First-principles data

Er$_{3}$Ga$_{5}$O$_{12}$ garnet / r²SCAN / K/G 1.97 / longitudinal sound velocity 6.34 km/s / transverse speed of sound 3.49 km/s / average elastic wave velocity v$_{m}$ 3.89 km/s / Debye temperature 515 K / minimal lattice thermal conductivity (k$_{min}$) 1.5 W/m·K
tetragonal Rb$_{2}$KCuF$_{6}$ in #87 / HSE06 / calculated band gap E$_{g}$ 4.38 eV
monoclinic Pd$_{4}$Pt$_{3}$Cu$_{2}$ in #12 / r²SCAN / plasma energy ħω_p 4.31 eV / root-mean-square Fermi velocity 3.10 ×10⁵ m/s / figure of merit ρ$_{0λ}$ 10.3 ×10⁻¹⁶ Ω m² / lowest plasma frequency ω$_{p}$ 3.55 eV / largest intraband plasma frequency 4.67 eV / product of resistivity and electron mean free path along the most favourable axis 8.82 ×10⁻¹⁶ Ω m²
monoclinic C$_{16}$H$_{10}$N$_{4}$O$_{5}$ in #15 / r2SCAN+rVV10 / number of 2p electrons per carbon atom in filled states 2.5 / centroid of the occupied C 2p PDOS (E$_{VBM}$ = 0) -5.44 eV / number of 1s electrons per hydrogen atom in filled states 0.6 / centroid of the occupied H 1s PDOS (E$_{VBM}$ = 0) -6.78 eV / number of 2p electrons per oxygen atom in filled states 4.5 / centroid of the occupied O 2p PDOS (E$_{VBM}$ = 0) -4.46 eV